DFT (LDA) gives tetragonal MnFeSn4 (I422, tetragonal) (remark: doubtful: it includes the strain energy of another functional's geometry) a formation enthalpy of -0.04 eV/atom.
HSE06+D3 gives a 2D slab of orthorhombic SiTe (Cmc2_1, orthorhombic) (1L) a cleaving energy of 0.21 J/m^2.
BEEF-vdW predicts that the (110) surface of CoNiZnGe (F-43m) (4.0 Å film) has an average DOS within approximately ±0.2 eV of the Fermi level of 1.037 states/eV per atom, a spin polarization P close to the Fermi level of -21.54 % and a largest atomic spin magnetic moment of 0.763 Bohr magnetons.
DFT-PBEsol predicts that tetragonal Co4Pd5Ni4 (I4/m, tetragonal) has an average volume per atom of 12.2 Å³ per atom.
DFT-HSE06 predicts that a (10-10)-oriented surface of hexagonal MgScGa (P6_3/mmc, hexagonal) (8.2 Å thick) has a calculated band gap of 0.00 eV.
DFT-r2SCAN predicts that the neutral point defect V_Ir in tetragonal SrMg8Ir4 (I4/mmm, tetragonal) (52-site supercell) (remark: doubtful: the cell's symmetry or starting geometry may have kept it from a lower structure) has an average DOS within approximately ±0.4 eV of the Fermi level of 0.612 states/eV per atom.
DFT-r2SCAN predicts that tetragonal TiRu2Pt2Al3 (P4mm, tetragonal) has a lattice constant a of 3.096 Å and a lattice parameter c of 11.77 Å.
HSE06+SOC predicts that the neutral point defect H_i in monoclinic RbScCr2O8 (C2/m, monoclinic) (48-site supercell) (remark: doubtful) has a calculated largest spacing between adjacent energy levels near the Fermi level of 2.388 eV.
DFT-r2SCAN gives a (100)-oriented surface of orthorhombic KPdH (Cmcm, orthorhombic) (8.2 Å thick) an electron affinity χ of 2.45 eV.
LAK gives orthorhombic Sr2IrAuIn4 (Amm2, orthorhombic) an average DOS within approximately ±0.4 eV of the Fermi level of 0.440 states/eV per atom.
DFT-r2SCAN gives orthorhombic Sr8MgIn2 (Immm, orthorhombic) an average volume per atom of 41.9 Å³ per atom.
optB88-vdW gives a neutral Sn-on-Au antisite (next to 1 Ag, 6 In and 1 Sn) in AgIn6Au5Sn3 (P1) (30-atom cell, from the pure elements) (remark: doubtful: it includes the strain energy of another functional's geometry) an E_form of 1.12 eV.